Crystal  System  Method  Remark  Result
aqueous oxidation of the Ge-Ge bond of GeH3-GeH3 (a cluster model of germanium) by H2O2  concerted oxidation with 3 additional explicit waters, etchant concentration 1 mol L⁻¹  PBE0-D3(BJ)/SMD//B3LYP-D4  this method missed its lab check; B3LYP-D4 and ωB97M-V disagree, so the saddle may be misplaced; ωB97M-V's barriers for Ge and SiGe are far above those from measured etch rates  maximum Gibbs energy rise from the reactants or any minimum to a later transition state at 25 °C 156.2 kJ/mol; log10 of the Eyring rate constant per bond (s⁻¹) at 25 °C and 1 M etchant -14.6
the gas-phase reaction BiCl2(hmds) → BiCl2 + hmds  hmds: bis(trimethylsilyl)amido  PBE0-D3(BJ)  -  Bi-N internuclear distance to the outgoing ligand in the undissociated reactant 2.106 Å; total Wiberg-Mayer bond order to the leaving ligand 0.89; relaxed stretching force constant of the bond being broken 251 N/m; Bader fragment charge of the leaving ligand before dissociation -0.44 e; vertical electronic dissociation energy (unrelaxed fragments) 299 kJ/mol